Simulation summary

Within HSE06, diyttrium trisulfide (space group Pnma) is found to have an electronic dielectric constant of 6.74, an index of refraction of 2.60, a double refraction of 0.079, a reflectivity below the band gap of 0.197 and an αel of 17.0 Å³ per formula unit. In experiments on Y2S3 (P21/m), the refractive index is 2.61 (at 589 nm, only one index listed). Within HSE06, Ba2SrRuO6 (barium strontium ruthenium oxide) (space group I4/m) is found to have an electronic dielectric constant of 4.91, an index of refraction of 2.22, a double refraction of 0.047, a reflectivity below the band gap of 0.143 and an αel of 21.0 Å³ per formula unit. GdCuO2 (gadolinium copper oxide) (space group R-3m) was studied in HSE06, where its electronic dielectric constant equals 4.16, its index of refraction equals 2.04, its double refraction equals 0.141, its reflectivity below the band gap equals 0.117 and its αel equals 7.84 Å³ per formula unit. Ca2Mn2O7 (space group P-1) was studied in r2SCAN+U and HSE06, where its electronic dielectric constant equals 4.04, its lattice contribution to the permittivity ε_latt equals 8.76, its index of refraction equals 2.01, its double refraction equals 0.210, its reflectivity below the band gap equals 0.113 and its αel equals 16.8 Å³ per formula unit. Within r2SCAN, BS3Tb (space group Pna21) is found to have an electronic dielectric constant of 6.24, a lattice contribution to the permittivity ε_latt of 6.93, an index of refraction of 2.50, a double refraction of 0.078, a reflectivity below the band gap of 0.183 and an αel of 14.6 Å³ per formula unit. Within r2SCAN and r2SCAN+rVV10, AgInAl4Te8 (space group C2) is found to have an electronic dielectric constant of 7.79, a lattice contribution to the permittivity ε_latt of 2.39, an index of refraction of 2.79, a double refraction of 0.024, a reflectivity below the band gap of 0.223 and an αel of 74.0 Å³ per formula unit. Within r2SCAN and r2SCAN+rVV10, Cu2MgSiTe4 (space group I-42m) is found to have an electronic dielectric constant of 9.25, a lattice contribution to the permittivity ε_latt of 1.46, an index of refraction of 3.04, a double refraction of 0.175, a reflectivity below the band gap of 0.255 and an αel of 38.4 Å³ per formula unit. Al2BaS2Se2 (space group Cccm) was studied in HSE06, where its electronic dielectric constant equals 4.39, its index of refraction equals 2.10, its double refraction equals 0.140, its reflectivity below the band gap equals 0.125 and its αel equals 24.0 Å³ per formula unit. Within HSE06, CaNb2F12 (calcium niobium fluoride) (space group C2) is found to have an electronic dielectric constant of 2.19, an index of refraction of 1.48, a double refraction of 0.007, a reflectivity below the band gap of 0.037 and an αel of 14.4 Å³ per formula unit. CuPdF5 (copper palladium fluoride) (space group Immm) was studied in PBEsol+U (remark: has imaginary modes), where its electronic dielectric constant equals 4.08, its index of refraction equals 2.02, its double refraction equals 0.518, its reflectivity below the band gap equals 0.114, its αel equals 11.4 Å³ per formula unit and its maximum polar-mode LO frequency ωLO equals 784 cm⁻¹. Within r2SCAN and r2SCAN+rVV10, dicopper sulfate (space group Fddd) is found to have an electronic dielectric constant of 3.76, a lattice contribution to the permittivity ε_latt of 3.90, an index of refraction of 1.94, a double refraction of 0.162, a reflectivity below the band gap of 0.102 and an αel of 9.72 Å³ per formula unit. HgZnSe2 (mercury zinc selenide) (space group Pmn21) was studied in r2SCAN and r2SCAN+rVV10, where its electronic dielectric constant equals 9.09, its lattice contribution to the permittivity ε_latt equals 6.55, its index of refraction equals 3.02, its double refraction equals 0.086, its reflectivity below the band gap equals 0.252 and its αel equals 17.7 Å³ per formula unit. Within r2SCAN, La2MgO2Se2 (space group P-4m2) is found to have an electronic dielectric constant of 5.19, a lattice contribution to the permittivity ε_latt of 10.8, an index of refraction of 2.28, a double refraction of 0.078, a reflectivity below the band gap of 0.152 and an αel of 21.3 Å³ per formula unit. Ga4AlSb5 (gallium aluminum antimonide) (space group R3m) was studied in r2SCAN and r2SCAN+rVV10, where its electronic dielectric constant equals 14.0, its lattice contribution to the permittivity ε_latt equals 1.16, its index of refraction equals 3.74, its double refraction equals 0.035, its reflectivity below the band gap equals 0.334 and its αel equals 55.5 Å³ per formula unit. MgV3O9 (magnesium vanadium oxide) (space group C2/c) was studied in HSE06, where its electronic dielectric constant equals 4.12, its index of refraction equals 2.03, its double refraction equals 0.558, its reflectivity below the band gap equals 0.116 and its αel equals 25.2 Å³ per formula unit. Zn2VO4 (zinc vanadium oxide) (space group P4122) was studied in HSE06, where its electronic dielectric constant equals 4.70, its index of refraction equals 2.17, its double refraction equals 0.041, its reflectivity below the band gap equals 0.136 and its αel equals 9.74 Å³ per formula unit. Sr3CoInO6 (strontium cobalt indium oxide) (space group R-3c) was studied in HSE06, where its electronic dielectric constant equals 4.05, its index of refraction equals 2.01, its double refraction equals 0.162, its reflectivity below the band gap equals 0.113 and its αel equals 17.7 Å³ per formula unit. Within r2SCAN, Ag3Bi3TiS8 (silver bismuth titanium sulfide) (space group R-3m) (remark: has imaginary modes) is found to have an electronic dielectric constant of 15.9, an index of refraction of 3.99, a double refraction of 1.134, a reflectivity below the band gap of 0.359, an αel of 68.0 Å³ per formula unit and a maximum polar-mode LO frequency ωLO of 278 cm⁻¹. BiMoO4 (bismuth molybdenum oxide) (space group Pnc2) was studied in HSE06, where its electronic dielectric constant equals 6.82, its index of refraction equals 2.61, its double refraction equals 0.266, its reflectivity below the band gap equals 0.199 and its αel equals 12.4 Å³ per formula unit. wolframite-type scandium orthotantalate was studied in r2SCAN, where its electronic dielectric constant equals 4.66, its lattice contribution to the permittivity ε_latt equals 17.6, its index of refraction equals 2.16, its double refraction equals 0.099, its reflectivity below the band gap equals 0.135 and its αel equals 9.17 Å³ per formula unit. bismuthinite (bismuth sulphide) was studied in r2SCAN and r2SCAN+rVV10, where its electronic dielectric constant equals 11.9, its lattice contribution to the permittivity ε_latt equals 53.9, its index of refraction equals 3.45, its double refraction equals 0.527, its reflectivity below the band gap equals 0.303 and its αel equals 23.5 Å³ per formula unit. In the lab, it shows an electronic permittivity of 10.9 (orthorhombic). Within r2SCAN and HSE06, strontium mononitride (space group C2/m) is found to have an electronic dielectric constant of 6.75, a lattice contribution to the permittivity ε_latt of 7.07, an index of refraction of 2.60, a double refraction of 0.515, a reflectivity below the band gap of 0.197 and an αel of 6.71 Å³ per formula unit. GaMgNO (space group Pca21) was studied in HSE06, where its electronic dielectric constant equals 3.85, its index of refraction equals 1.96, its double refraction equals 0.100, its reflectivity below the band gap equals 0.106 and its αel equals 5.45 Å³ per formula unit. Mg2Mn(PO4)2 (space group P21/c) was studied in HSE06, where its electronic dielectric constant equals 2.46, its index of refraction equals 1.57, its double refraction equals 0.021, its reflectivity below the band gap equals 0.049 and its αel equals 12.9 Å³ per formula unit.